DFT results

C2H5(a) → CH3CH(a) + H(a) on the Si-terminated (112) face of the tetragonal polymorph of WSi2 by r²SCAN+rVV10//rev-vdW-DF2 (remark: not checked against measurements; the surface itself rearranges) => ΔE_rxn (species adsorbed separately) 0.33 eV